Calculated properties

formula	case	theory	remark	avg. bond length (stretching bonds) [Å]
(-111) facet of monoclinic HfO2 hydroxylated to 2.3 terminal and 2.3 bridging OH sites per nm²	band of the C-C stretch of CH3 bonded to C (one mode per cell) at the reacting site after the step O-H* + ZnEt2 → O-ZnEt* + C2H6, lateral cell size 1.3 nm²	rev-vdW-DF2	the product may have lower forms	1.538